HfTa2NbC4 (R3m) by LDA → calculated VBM–CBM gap 0.00 eV
cubic SrTiO3 (Pm-3m), +1% biaxial strain in the (001) plane by HSE → calculated VBM–CBM gap 3.28 eV [lab value: unstrained SrTiO3 (Pm-3m): band gap 3.2 eV (298 K)]
GaN (P6₃/mmc, #194) by AM05 → calculated VBM–CBM gap 1.52 eV [lab value: GaN (2H, P63mc): band gap 3.39 eV (300 K)]
6H-SiC, initial space group P63mc by HSE06@PBE → calculated VBM–CBM gap 2.93 eV [lab value: band gap 3.02 eV (6H, low temperature)]